{"compound": "Ga4P3Sb", "space_group": "P3m1", "system": "neutral P vacancy (site 1 of 3), 32-atom cell, from the pure elements", "method": "HSE06", "remark": "doubtful: it includes the strain energy of another functional's geometry", "energy of formation [eV]": 2.81}
{"compound": "anti-ThCr2Si2-type La2BiO2", "system": "neutral Bi vacancy, relative to the pure elements, supercell of 25 atoms", "method": "LAK", "remark": "doubtful: it includes the strain energy of another functional's geometry", "energy of formation [eV]": 1.16}
{"compound": "Zr6RhAl2 intermetallic", "space_group": "P-62m", "system": "neutral Zr on the Al site, relative to the pure elements, supercell of 27 atoms", "method": "PBEsol", "energy of formation [eV]": 1.29}
{"compound": "TiTaWRu intermetallic", "space_group": "P4mm", "system": "neutral Ta vacancy, relative to the pure elements, supercell of 32 atoms", "method": "HSE06", "remark": "doubtful: it includes the strain energy of another functional's geometry", "energy of formation [eV]": 5.07}
{"compound": "CaPb4S5 (calcium lead sulfide)", "space_group": "I4/m", "system": "neutral Pb vacancy, relative to the pure elements, supercell of 30 atoms", "method": "LDA", "energy of formation [eV]": 2.45}
{"compound": "hexagonal palladium monotelluride", "system": "neutral Te on the Pd site, 32-atom host supercell, Te-rich regime", "method": "OFR2", "remark": "doubtful: it includes the strain energy of another functional's geometry", "energy of formation [eV]": 1.09}
{"compound": "MnTi2O4 (manganese titanium oxide)", "space_group": "I41/amd", "system": "neutral interstitial H atom, relative to the pure elements, supercell of 28 atoms", "method": "r²SCAN", "remark": "doubtful: it includes the strain energy of another functional's geometry", "energy of formation [eV]": 0.59}
{"compound": "Ga6NP3As2", "space_group": "P1", "system": "neutral As vacancy (site 1 of 2), relative to the pure elements, supercell of 24 atoms", "method": "r²SCAN", "energy of formation [eV]": 2.46}
{"compound": "Pt12GaSn3 intermetallic", "space_group": "P4/mmm", "system": "neutral Sn vacancy (site 2 of 2), relative to the pure elements, supercell of 32 atoms", "method": "PET-OMat-S (machine-learned potential)", "energy of formation [eV]": 2.41}
{"compound": "Ca3Mg3In8 intermetallic", "space_group": "C2/m", "system": "neutral interstitial Ca, relative to the pure elements, supercell of 28 atoms", "method": "r²SCAN", "energy of formation [eV]": 1.69}
{"compound": "Ge3Si", "space_group": "Cm", "system": "neutral Si-on-Ge antisite (site 5 of 12), 64-atom cell, Si-rich", "method": "PBEsol", "energy of formation [eV]": 0.04}
{"compound": "Mo3VS5Se3", "space_group": "Pm", "system": "neutral Mo vacancy (site 1 of 3), relative to the pure elements, supercell of 24 atoms", "method": "r²SCAN", "remark": "doubtful: it includes the strain energy of another functional's geometry", "energy of formation [eV]": 5.57}
{"compound": "CsMg2Zn2As3 (cesium magnesium zinc arsenide)", "space_group": "P-4m2", "system": "neutral Cs vacancy, relative to the pure elements, supercell of 32 atoms", "method": "vdW-DF3-opt2", "energy of formation [eV]": 2.92}
{"compound": "ordered Hf0.75Zr0.25Ru", "space_group": "Pmmm", "system": "neutral Hf vacancy (site 2 of 2), relative to the pure elements, supercell of 32 atoms", "method": "TM", "remark": "doubtful: it includes the strain energy of another functional's geometry", "energy of formation [eV]": 4.74}
{"compound": "SnSi4C", "space_group": "Imm2", "system": "neutral Si vacancy (site 2 of 4), relative to the pure elements, supercell of 30 atoms", "method": "r²SCAN", "energy of formation [eV]": 0.01}
{"compound": "Sc7NiI12 (scandium nickel iodide)", "space_group": "R-3", "system": "neutral interstitial I, relative to the pure elements, supercell of 40 atoms", "method": "PET-OMat-S (machine-learned potential)", "energy of formation [eV]": 0.63}
{"compound": "Mn2Fe5Ni3 intermetallic", "space_group": "P2/m", "system": "neutral Ni vacancy (next to 8 Fe and 4 Ni), relative to the pure elements, supercell of 40 atoms", "method": "PET-OMat-S (machine-learned potential)", "energy of formation [eV]": 1.92}
{"compound": "Hf2IrAl3 intermetallic", "space_group": "R-3m", "system": "neutral Hf on the Al site, relative to the pure elements, supercell of 24 atoms", "method": "MACE-MPA-0 (machine-learned potential)", "energy of formation [eV]": 0.91}
{"compound": "CuZn2P2O8", "space_group": "P-1", "system": "neutral Zn vacancy, relative to the pure elements, supercell of 26 atoms", "method": "r²SCAN+D4", "remark": "doubtful: it includes the strain energy of another functional's geometry", "energy of formation [eV]": 6.04}
{"compound": "SrCaPd4In2 intermetallic", "space_group": "P-6m2", "system": "neutral In on the Ca site, relative to the pure elements, supercell of 32 atoms", "method": "r²SCAN", "remark": "doubtful", "energy of formation [eV]": 1.07}
{"compound": "Hf2CSi", "space_group": "P63/mmc", "system": "neutral Hf vacancy, relative to the pure elements, supercell of 32 atoms", "method": "optB88-vdW", "remark": "doubtful: it includes the strain energy of another functional's geometry", "energy of formation [eV]": 4.78}
{"compound": "ordered ZnS0.25Te0.75", "space_group": "Amm2", "system": "neutral interstitial Te, relative to the pure elements, supercell of 32 atoms", "method": "PBEsol+D3", "remark": "doubtful: it includes the strain energy of another functional's geometry", "energy of formation [eV]": 1.47}
{"compound": "Hf2Mo3Cr intermetallic", "space_group": "R-3m", "system": "neutral Mo vacancy, relative to the pure elements, supercell of 24 atoms", "method": "r²SCAN", "energy of formation [eV]": 3.71}
{"compound": "CuIn2 intermetallic", "space_group": "I41/acd", "system": "neutral In vacancy (11-fold site), 24-atom host supercell, Cu-rich regime", "method": "LDA", "remark": "doubtful: it includes the strain energy of another functional's geometry", "energy of formation [eV]": 1.22}
{"compound": "ScIn2S4", "space_group": "Imma", "system": "neutral In vacancy (4-fold site), 28-atom cell, from the pure elements", "method": "LDA", "remark": "doubtful: it includes the strain energy of another functional's geometry", "energy of formation [eV]": 0.22}
{"compound": "La5Pb3S (lanthanum lead sulfide)", "space_group": "P63/mcm", "system": "neutral interstitial S, relative to the pure elements, supercell of 36 atoms", "method": "r²SCAN", "remark": "doubtful: a reported test of magnetic order or of stability may not show what is said of it", "energy of formation [eV]": -2.16}
{"compound": "CaZn2Sn2", "space_group": "P4/nmm", "system": "neutral Zn-on-Sn antisite (4-fold site), 30-atom cell, from the pure elements", "method": "PBEsol", "remark": "doubtful", "energy of formation [eV]": -0.08}
{"compound": "Sr3Nb4O12", "space_group": "Im-3", "system": "neutral Sr-on-Nb antisite, 38-atom cell, from the pure elements", "method": "HSE06", "remark": "doubtful: it includes the strain energy of another functional's geometry", "energy of formation [eV]": 0.72}
{"compound": "Zr6NO", "space_group": "R-3", "system": "neutral Zr vacancy, relative to the pure elements, supercell of 32 atoms", "method": "HSE06", "remark": "doubtful: it includes the strain energy of another functional's geometry", "energy of formation [eV]": 3.78}
{"compound": "CaLaAuGe (calcium lanthanum gold germanide)", "space_group": "F-43m", "system": "neutral interstitial Ge, relative to the pure elements, supercell of 32 atoms", "method": "PET-OMAD-S (machine-learned potential)", "remark": "doubtful", "energy of formation [eV]": 1.21}
{"compound": "MgY3Zn4 intermetallic", "space_group": "R-3m", "system": "neutral Y on the Mg site, relative to the pure elements, supercell of 32 atoms", "method": "r²SCAN+SOC", "remark": "doubtful: it includes the strain energy of another functional's geometry", "energy of formation [eV]": -0.14}
{"compound": "Rb2Mo3As3 (rubidium molybdenum arsenide)", "space_group": "P-6m2", "system": "neutral Mo vacancy (site 2 of 2), relative to the pure elements, supercell of 32 atoms", "method": "MACE-MPA-0 (machine-learned potential)", "remark": "doubtful", "energy of formation [eV]": 1.32}